Within r2SCAN+rVV10, the reaction Si-H* + SiH3(NiPr2) → Si-NiPr2* + SiH4 (ligand's swap with surface hydrogen) on dimerized silicon (100)-(2×1) with one Si–H bond per dimer atom (1.18 nm² cell) (remark: its k-points omit Γ, so the gap may be too wide) is found to have a vacuum-referenced highest occupied level of the unreacted slab of -5.25 eV, a slab ε_LUMO referenced to the vacuum level (before reaction) of -3.56 eV and a highest occupied level of the slab relative to the vacuum level after the reaction and removal of any gaseous product of -4.68 eV.
The reaction Ta-O-H* + TiCl4 → Ta-O-TiCl3* + HCl (next cycle's ligand exchange; following O-H* + TaCl5 → O-TaCl4* + HCl and then O-TaCl4* + H2O → O-TaCl3(OH)* + HCl and then O-TaCl3(OH)* + H2O → O-TaCl2(OH)2* + HCl and then O-TaCl2(OH)2* + H2O → O-TaCl(OH)3* + HCl and then O-TaCl(OH)3* + H2O → O-Ta(OH)4* + HCl; the grafted Ta is bonded to one O and one OH of the surface) on α-cristobalite SiO₂(101) surface with 4.9 single silanol groups/nm² (1.63 nm² cell) was studied in r2SCAN+rVV10, where its vacuum-referenced highest occupied level of the unreacted slab equals -7.53 eV, its slab ε_LUMO referenced to the vacuum level (before reaction) equals -1.79 eV and its change in the supercell dipole moment along the outward surface normal from the pre-reaction surface to the TS equals -0.47 e Å.
The reaction O-Al(NMe2)2* + H2O → O-Al(NMe2)(OH)* + HNMe2 (co-reactant's ligand exchange; following O-H* + Al(NMe2)3 → O-Al(NMe2)2* + HNMe2; the grafted Al is bonded to one O and one OH of the surface) on α-Al₂O₃(0001) hydroxylated to 15.3 bridging OH/nm² (1.37 nm² cell) was studied in r2SCAN+rVV10, where its vacuum-referenced highest occupied level of the unreacted slab equals -4.50 eV, its slab ε_LUMO referenced to the vacuum level (before reaction) equals -0.79 eV, its highest occupied level of the slab relative to the vacuum level after the reaction and removal of any gaseous product equals -4.72 eV and its slab ε_LUMO referenced to the vacuum level (after the step, any evolved gas removed) equals -0.78 eV.